{"compound": "rhombohedral SrTiF6", "space_group": "R-3m, No. 166", "method": "PBEsol", "energy of formation [eV per atom]": -3.63}
{"compound": "tetragonal HfFe2Si2", "space_group": "I4/mmm, No. 139", "method": "r²SCAN", "energy of formation [eV per atom]": -0.50}
{"compound": "L12 Mn3Ir", "space_group": "Pm-3m, No. 221", "method": "r²SCAN", "energy of formation [eV per atom]": -0.36}
{"compound": "La6Pb2C", "space_group": "Fm-3m", "method": "r2SCAN+rVV10", "energy of formation [eV per atom]": -0.53}
{"compound": "triclinic Ac2CoMoO6", "space_group": "P-1, No. 2", "method": "r2SCAN+U", "energy of formation [eV per atom]": -2.81}
{"compound": "rhombohedral Os2Te3Se", "space_group": "R-3, No. 148", "method": "r²SCAN", "energy of formation [eV per atom]": -0.10}
{"compound": "calcite-type TiBO3", "method": "PBE", "energy of formation [eV per atom]": -2.58}
{"compound": "orthorhombic RbScSnO4", "space_group": "Pmn21, No. 31", "method": "r2SCAN+rVV10", "energy of formation [eV per atom]": -2.56}
{"compound": "RbPt2Se3", "space_group": "R-3m", "method": "r2SCAN+rVV10", "energy of formation [eV per atom]": -0.73}
{"compound": "hexagonal TaV2H2", "space_group": "P-6m2, No. 187", "method": "r²SCAN", "energy of formation [eV per atom]": -0.15}
{"compound": "cubic FrLiS", "space_group": "P213, No. 198", "method": "r²SCAN", "energy of formation [eV per atom]": -1.29}
{"compound": "Cs2SnI4Br2", "space_group": "Imm2", "method": "r2SCAN+rVV10", "energy of formation [eV per atom]": -1.20}